DFT results

crystal	space group	case	functional	volume [Å³/atom]
Rb2H2Se	C2/c	-	DFT-PBEsol	25.1
β-indium monoselenide	P63/mmc	+2% uniaxial strain along [1-100]	PET-OMat-S+D3(BJ) (machine-learned potential)	29.8
TaPt	P4/nmm	-	MS-PBEl	16.4
Ag2HgSnSTe3	Cm	at 4 GPa	CAM-B3LYP+SOC	29.5